| Compound | Case | Functional | Remark | Result |
|---|---|---|---|---|
| O interstitial near the amorphous Al2O3/amorphous InGa3Zn2O8 interface | 5.8 Å into the amorphous InGa3Zn2O8 from interface 1, bonded to 1 O at charge +2, bonded to 1 Ga + 2 In + 1 Zn at charge -2 | hybrid DFT (HSE06) | one site in one model; the defect moves or rebonds away from this site; its depth differs with its charge; this method missed its lab check | isotropic O-17 hyperfine coupling of the atom with the most spin (charge state -1) -51.6 MHz |
| Zn-on-Hf substitutional defect near the amorphous HfO2/amorphous In3GaZn2O8 heterointerface | 0.9 Å into the amorphous HfO2 from interface 2, at a site bonded to 8 O | hybrid DFT (HSE06) | one site in one model; this method missed its lab check | isotropic O-17 hyperfine coupling of the atom with the most spin (charge state +1) -68.6 MHz |
| missing O atom with 2 F atoms added, near the boundary of monoclinic HfO2(001) on amorphous SiO2 | 5.9 Å into the monoclinic HfO2 from interface 1 | hybrid DFT (HSE06) | one site in one model; its depth differs with its charge; this method missed its lab check | isotropic O-17 hyperfine coupling of the atom with the most spin (charge state +1) -48.8 MHz |
| Zn-on-Si substitutional defect near the amorphous SiO2/amorphous InGaZnO4 heterointerface | 1.1 Å into the amorphous SiO2 from interface 1, at a site bonded to 4 O | hybrid DFT (HSE06) | one site in one model; this method missed its lab check | isotropic O-17 hyperfine coupling of the atom with the most spin (charge state +1) -27.3 MHz |